{"formula": "YCuSTe", "sg": "P21/c", "case": "+1.5% shear strain between [010] and [100]", "xc": "PBEsol", "directionally averaged hole effective mass (harmonic mean) [m₀]": 0.421, "E(ε) − E(0) [meV atom⁻¹]": 0.577, "shear stress component [GPa]": 0.594}
{"formula": "Gd1 La3 O1", "sg": "P4/mmm, No. 123", "xc": "HSE06", "elastic stiffness c33 [GPa]": 75.55, "elastic stiffness c44 [GPa]": 40.80, "maximum local spin moment [μ_B]": 7.929, "Hill-averaged Poisson ratio": 0.260, "longitudinal sound velocity vl (polycrystalline) [km/s]": 3.506, "transverse sound velocity vt of the polycrystalline aggregate [km/s]": 1.998}
{"formula": "Ag1 Te2 Ti1", "sg": "Cm, No. 8", "xc": "PBEsol+DMFT", "maximum PM-phase persistent d-shell moment [μ_B]": 0.509, "highest instantaneous on-site magnetic moment of the d electrons [μ_B]": 1.649, "quasiparticle mass renormalization": 1.481}
{"formula": "C6H4BrNO", "sg": "P21/c", "case": "at 2 GPa", "xc": "HSE06+D3", "me* [m₀]": 4.48}
{"formula": "Ge1 P4 Pb2 Si1", "sg": "I-4, No. 82", "xc": "r2SCAN", "cell volume per atom [Å^3/atom]": 23.2}
{"formula": "Al5 Y4 Zn1", "sg": "Amm2, No. 38", "case": "+1% axial strain in the [100] direction", "xc": "HSE06", "theoretical Eg [eV]": 0.00}
{"formula": "Al2 As2 Ga3 N3", "sg": "C2, No. 5", "xc": "HSE06", "shortest bond length from Ga to its first coordination sphere [Å]": 1.996, "longest Ga–neighbour distance in the first coordination sphere [Å]": 2.030}
{"formula": "CoIrAl", "sg": "F-43m", "case": "spins parallel", "xc": "LDA", "density of states N(E) averaged over approximately EF ± 0.4 eV [states/eV per atom]": 0.791, "spin polarization around the Fermi energy [%]": -51.71, "maximum local spin moment [μ_B]": 1.633}
{"formula": "hexagonal diamond Si", "sg": "P63/mmc, No. 194", "case": "+0.75% [0001]/[1-100] shear strain", "xc": "r2SCAN", "theoretical direct gap Eg,dir [eV]": 1.359, "observed": "unstrained Si (Fd-3m): smallest direct gap = 3.4 eV (298 K, at Γ)"}
{"formula": "Cd6Zn2Se5Te3", "sg": "P3m1", "xc": "PET-MAD-S 1.6 (machine-learned potential)", "remark": "without LO-TO splitting", "maximum zone-center phonon frequency (no LO-TO splitting) [cm-1]": 224}
{"formula": "Cr1 Gd2 O6", "sg": "I-42m, No. 121", "case": "lattice parameters set to Gd2MoO6 values", "xc": "PBEsol", "total magnetic moment per atom [μ_B/atom]": 1.56}
{"formula": "Al3 Mo1 Ru4", "sg": "P4/mmm, No. 123", "xc": "r2SCAN", "length of lattice vector a [Å]": 4.255, "c-axis lattice parameter [Å]": 6.027, "crystallographic density Dx [g cm⁻³]": 8.844, "average nearest-neighbour interatomic distance [Å]": 2.605}
{"formula": "ZrTa5B6", "sg": "C2/m", "xc": "LDA", "density of states N(E) averaged over approximately EF ± 0.4 eV [states/eV per atom]": 0.216}
{"formula": "Al5 Cu3 Pt2", "sg": "P4/mmm, No. 123", "case": "+1.2% axial strain in the [110] direction", "xc": "EAM (force field)", "remark": "doubtful: it relaxed to a cell whose proportions differ from the given one's by over 8%", "E(ε) − E(0) [meV atom⁻¹]": 0.667, "uniaxial stress (tension positive) [GPa]": 1.245}
{"formula": "Pt2 Se5 Te1 V1", "sg": "P3m1, No. 156", "xc": "r²SCAN+rVV10", "cell volume per atom [Å^3/atom]": 21.9}
{"formula": "Al5 Te6", "sg": "C2/m, No. 12", "xc": "MACE-MPA-0 (machine-learned potential)", "remark": "without LO-TO splitting", "maximum zone-center phonon frequency (no LO-TO splitting) [cm-1]": 272}